DFT results

Crystal	Space group	System	Functional	Result
Li2TiO3 (lithium titanium oxide)	C2/c	-	r²SCAN+U	bulk modulus B 134 GPa
AuInO2 (gold indium oxide)	R-3m	temperature: 300, carriers: electrons, doping: 19	r²SCAN	AMSET electron mobility along the second-best axis at 300 K 168 cm² V⁻¹ s⁻¹; polar optical phonon (POP) fraction of intrinsic electron scattering at 300 K 86 %; polar optical phonon scattering rate of electrons in the pure crystal at 300 K 20.2 per ps; μe (n = 10¹⁹ cm⁻³, 300 K, AMSET) 84 cm² V⁻¹ s⁻¹; electrical conductivity at an electron concentration of 10¹⁹ cm⁻³ and 300 K (AMSET) 134 S/cm; maximum n-type power factor along the best axis at 300 K (AMSET) 6.2 μW/(cm K²)
CsV3O8 (cesium vanadium oxide)	P2_1/m	-	r²SCAN+U	heat of formation -2.4 eV per atom
GaZr7N8 (gallium zirconium nitride)	Fm-3m	-	r²SCAN	shear modulus of elasticity 129 GPa; tensile modulus 331 GPa
LiBa2Bi	Fm-3m	-	r²SCAN+rVV10	volume per atom 38 Å^3/atom
BS	C2/m	-	optB86b-vdW	volume per atom 14 Å^3/atom
NiCu3Be4	Im-3m	-	r²SCAN	net magnetic moment μ 0.0 μ_B/atom
GaIn3Cu6Lu2O12	P-31m	temperature: 300, grain: 50	r²SCAN+U	largest eigenvalue of κ_lat (r2SCAN+U, phonon BTE, T = 300 K) 10.00 W m⁻¹ K⁻¹; average κL at 300 K without isotope scattering (r2SCAN+U, phonon BTE) 9.63 W m⁻¹ K⁻¹; 4-phonon to total scattering rate ratio τ_4ph⁻¹/τ_tot⁻¹ for heat-carrying modes (phonon BTE, r2SCAN+U, 300 K) 15.2 %; thermal-conductivity-weighted median phonon mean free path Λ50 at 300 K (Boltzmann transport, r2SCAN with Hubbard U) 100.5 nm; BTE-calculated LTC along the a axis at 300 K using r2SCAN+U 10.00 W m⁻¹ K⁻¹; b-axis κL at 300 K from the phonon BTE with r2SCAN+U 10.00 W m⁻¹ K⁻¹
HgCd2ZnSb4 (mercury cadmium zinc antimonide)	I2_12_12_1	-	phonons at Γ and the response to a field (r²SCAN)	static dielectric constant used in AMSET 10.9; polar phonon effective energy ħω_eff 11 meV
GaCu2Pb3TlSiO8	P-1	-	r²SCAN+U	net magnetic moment μ 0.0 μ_B/atom
Bi2PTe3I3(10-10) slab	P31m	-	r²SCAN+rVV10	surface energy per unit area 0.5 J/m2
TiNBr	P4/nmm	-	r²SCAN+rVV10	strongest IR peak position 358 cm^-1; IR intensity of the strongest mode 6649 km/mol per formula unit; total IR intensity per unit volume 110.94 km/mol per Å³; strongest IR peak intensity normalized to the sum of all IR intensities 96 %; maximum zone-center phonon frequency without the nonanalytic correction 661 cm^-1